First-principles data

| crystal | space group | system | functional | result |
|---|---|---|---|---|
| Sc2PBi | P63/mmc | P = 1.5 GPa | HISS | average DOS within approximately ±0.2 eV of the Fermi level 0.191 states/eV per atom |
| mercury peroxide (HgO2) | Pa-3 | P = 5 GPa | MACE-MPA-0 (machine-learned potential) | lowest zone-center optical phonon frequency (negative if imaginary) 32.18 cm-1 |
| CsAuS2 | P4/mbm | - | GGA-PBEsol | n∞ (orientational average) 2.494 |
| SrAlGaPo4 | I222 | - | GGA-PBEsol | computed band gap 0.00 eV |
| WTiSiN | Pmm2 | - | optB88-vdW | volume per atom 12.9 A^3/atom |
| KAsF4 | C2 | +1.5% biaxial strain parallel to (001), zero out-of-plane strain | GGA-PBEsol | lowest zone-center optical phonon frequency (negative if imaginary) 67.33 cm-1; mean electronic dielectric constant ε∞ 2.182; n∞ (orientational average) 1.477 |
| Na2PbGeCl6 | R3 | - | GW (G0W0@HSE06) | computed lowest direct bandgap 6.077 eV |
| TiTa2CN2 | P3m1 | - | PET-OMat-S (machine-learned potential) | volume per atom 10.8 A^3/atom |